With r²SCAN on r²SCAN+rVV10 geometries, we obtain for a surface Si atom (bonded to 3 Si, and to Mo of the adsorbate; 0.1 Å above the adsorbate-free surface's top heavy atom) beside the adsorbed product of the step Si-H* + Mo(NtBu)2(NMe2)2 → Si-Mo(NtBu)2(NMe2)* + HNMe2 on Si(100)-(2×1) with two H atoms per dimer, one at each end (adsorbate coverage of 0.85 per nm²) (remark: the product may have lower forms) a ground-state QTAIM charge of Si of -0.02 e and a net Bader charge of the core-ionized silicon atom, core-hole charge included of -1.28 e.
Calculations on the B-F pair (B_Si–F_O) in α-quartz SiO₂ (in the q = 0 charge state) with r2SCAN yield a net atomic charge from Bader analysis for one Si atom 4.6 Å from the center of the defect of 3.23 e.
With r²SCAN on r²SCAN+rVV10 geometries, we obtain for a Si atom (bonded to 2 H and 2 Cl, and to N of the surface) of intact adsorbed SiH2Cl2 on amorphous Si₃N₄ (NH₂: 4.3 nm⁻², NH: 4.3 nm⁻²) (adsorbate coverage of 0.86 per nm²) (remark: one small patch, and a learned potential made the glass; the surface is metastable, as it has a lower form) a ground-state QTAIM charge of Si of 2.76 e, a net Bader charge of the core-ionized silicon atom, core-hole charge included of 2.01 e and a Bader electrons gained by the adsorbate upon core-hole creation (overestimates the charge transfer) of 0.30.
With r²SCAN on r²SCAN+rVV10 geometries, we obtain for a Si atom (in H2ISi; bonded to 2 H and I, and to Ge of the surface) of reacted SiH2I2 (split into H2ISi (on Ge and Si) and I (on Si)) on bare Si₀.₅Ge₀.₅(100) in the p(2×2) buckled-dimer reconstruction (adsorbate coverage of 0.82 per nm²) (remark: one random arrangement of the alloy; other products may be lower) a ground-state QTAIM charge of Si of 1.76 e.
Calculations on interstitial O in 4H-SiC (4H polytype, charge -2, atom: Si with 1 O at 1.77 Å and 4 C at 1.95 to 1.98 Å, 1.8 Å from the defect) with r2SCAN yield a Si Bader charge q (ground state) of 2.77 e and a Bader charge difference Δq of Si (defective minus pristine crystal) of 0.04 e.